DFT results

We ran r2SCAN meta-GGA on TiNbMo4 (space group Cmmm) and found that its energy of formation is -0.1 eV/atom.

When tetragonal ScTi2Ir3 (space group P4/mmm) is calculated with r2SCAN meta-GGA, the mean interband ε2 from 800 to 2500 nm is 25.

When monoclinic C12H22Si2 (space group P21/c) is calculated with r2SCAN+rVV10, the energy above hull is 77 meV/atom, the cohesive energy is 4.42 eV/atom and the density is 1.10 g/cm³.

We ran r2SCAN+rVV10 on triclinic C19H12O2S (space group P-1) and found that its hole mass (at 2° from b) is 1.3 m_e and its hole mass (at 12° from the normal to the ab plane) is 2.2 m_e.

We ran r2SCAN meta-GGA on orthorhombic Pr2SnS5 (space group Pbam) and found that its mean electron mass is 0.21 m_e.

We ran r2SCAN meta-GGA on orthorhombic Mg14TiCu (space group Amm2) and found that its electrons per atom (filled shells, Ti 3d) is 3.3, its band centre from the Fermi level (filled shells, Ti 3d) is -0.86 eV, its electrons per atom (filled shells, Cu 3d) is 9.8 and its band centre from the Fermi level (filled shells, Cu 3d) is -2.78 eV.

We ran r2SCAN meta-GGA on BaVN3 (space group Cmcm) and found that its colour CIELAB (L*) is 71, its colour CIELAB (a*) is -2, its colour CIELAB (b*) is 7 and its colour CIELAB (C*) is 7.

When cubic NiRhZnGa (space group F-43m) is calculated with r2SCAN meta-GGA (remark: elastically unstable), the density is 9.75 g/cm³.

When ScZrCSe (space group P-6m2) is calculated with r2SCAN meta-GGA, the quadrupole coupling size (Zr) is 9.35 MHz, the highest NQR line (Zr) is 2.80 MHz, the field gradient Vzz (C) is 0.41 ×10²¹ V/m² and the field gradient's asymmetry (C) is 0.00.

When Mn2TiSnO6 (space group R3) is calculated with r2SCAN+U, the bulk modulus is 186 GPa.

When orthorhombic Cu2SnSeS2 (space group Cmc21) is calculated with r2SCAN meta-GGA, the elastic constant (C11) is 108 GPa, the elastic constant (C12) is 50.7 GPa, the elastic constant (C13) is 41.6 GPa, the elastic constant (C22) is 108 GPa, the elastic constant (C23) is 44.6 GPa and the elastic constant (C33) is 134 GPa.

We ran r2SCAN meta-GGA on orthorhombic Sr4CuGa3 (space group Pmm2) and found that its states at the Fermi level per eV per atom of its element (Sr 4d) is 0.60, its states at the Fermi level per eV per atom of its element (Cu 3d) is 0.11, its states at the Fermi level per eV per atom of its element (Ga 4s) is 0.020 and its states at the Fermi level per eV per atom of its element (Ga 4p) is 0.92.

We ran r2SCAN meta-GGA on Ca4MgPt (space group F-43m) and found that its colour CIELAB (L*) is 86, its colour CIELAB (a*) is -2, its colour CIELAB (b*) is 10 and its colour CIELAB (C*) is 11.

We ran r2SCAN+rVV10 on Ce4FeBi2 (space group I4/mmm) and found that its colour CIELAB (L*) is 73, its colour CIELAB (a*) is -2, its colour CIELAB (b*) is -2 and its colour CIELAB (C*) is 3.

When monoclinic CsGeVI6 (space group C2) is calculated with r2SCAN+U+rVV10, the electrons per atom (filled shells, Cs 5p) is 6.0, the band centre from the valence band top (filled shells, Cs 5p) is -8.24 eV, the electrons per atom (filled shells, Ge 4s) is 1.9, the band centre from the valence band top (filled shells, Ge 4s) is -6.49 eV, the electrons per atom (filled shells, Ge 4p) is 1.9 and the electrons per atom (filled shells, V 3d) is 3.6.

When monoclinic PdPtSb6 (space group C2/m) is calculated with r2SCAN+rVV10, the electrons per atom (filled shells, Sb 5p) is 3.2 and the band centre from the Fermi level (filled shells, Sb 5p) is -3.77 eV.

When Ba2UPuO6 (space group I4/m) is calculated with r2SCAN+U, the net moment is 0.0 μB/atom.

When tetragonal Ba2Au3InSn4 (space group P-4m2) is calculated with r2SCAN meta-GGA, the nearest neighbours (Au–Sn) is 2.73 Å, the nearest neighbours (In–Sn) is 2.90 Å and the nearest neighbours (Ba–Sn) is 3.65 Å.

We ran r2SCAN meta-GGA on Lu(CO3)(OH) (space group P212121) and found that its computed band gap is 6.0 eV.

When monoclinic InTa3O9 (space group P21/m) is calculated with r2SCAN meta-GGA, the mean electron mass is 1.00 m_e.

We ran r2SCAN meta-GGA on BaAlH5 (space group Pna21) and found that its quadrupole coupling size (Al) is 5.76 MHz and its highest NQR line (Al) is 1.71 MHz.

When tetragonal GeTe2 (space group I-42d) is calculated with r2SCAN+rVV10, the gap slope with pressure is -388 meV/GPa, the computed gap slope with log volume is 5.06 eV, the computed least direct gap slope with log volume is 6.43 eV and the hydrostatic bulk modulus is 13.0 GPa.

We ran r2SCAN+rVV10 on triclinic ZnInAlTe2Se2 (space group P1) and found that its elastic constant (C44) is 28.5 GPa, its elastic constant (C55) is 27.6 GPa, its elastic constant (C66) is 33.9 GPa, its elastic constant (C14) is 0.8 GPa, its elastic constant (C15) is -0.9 GPa and its elastic constant (C16) is -1.1 GPa.

When monoclinic TlZrS2Cl (space group P21/m) is calculated with r2SCAN+rVV10, the electron mass (along b) is 0.41 m_e, the electron mass (at 5° from a) is 3.7 m_e and the electron mass (at 5° from the normal to the ab plane) is 36 m_e.